Computed values

At the PBEsol+DMFT at 600 K with a fixed double counting, paramagnetic level, inverse Heusler Fe2CoSi [F-43m, cubic] shows a gap in the paramagnetic DMFT spectral function of 0.0 eV, a maximum DMFT instantaneous local moment √⟨m_z²⟩ of 2.67 μ_B and a DMFT local moment m_loc on long timescales of 2.43 μ_B.

At the r²SCAN level, Tc2Ge [I4/mmm] shows a mean atomic volume of 13.9 A^3/atom.

According to HSE06, CaV4O6 [Cmcm] has a calculated energy gap of 1.21 eV.

According to PBEsol+DMFT at 600 K, BiFeO3 (BFO) [P4mm, tetragonal] has a fractional character of one magnetic ion type at the poorer band-gap edge from DMFT of 0.00 %.

According to the RPA on formation and cohesion (on r2SCAN's orbitals), Ti3Os [Fm-3m, cubic] (remark: from hcp Ti) has a ΔE_f^RPA of -0.256 eV per atom.

Measurements on CaZrO3 (perovskite type, Pnma) find a density of 4.621 g/cm³ (X-ray cell volume). According to r2SCAN0, cubic calcium zirconium oxide has a calculated minimum vertical gap between the valence and conduction bands of 6.52 eV, a calculated E_g^SOC of 6.06 eV, a mass per unit volume of 4.35 g/cm^3 and an energy relative to the most stable decomposition products of 196 meV per atom.

According to r2SCAN+rVV10, LiRh2Bi [Fm-3m, cubic] has a bulk modulus B_0 of 149 GPa.

According to r²SCAN, Eu2Ni2Ir [Immm, orthorhombic] has a formation enthalpy of -0.32 eV per atom.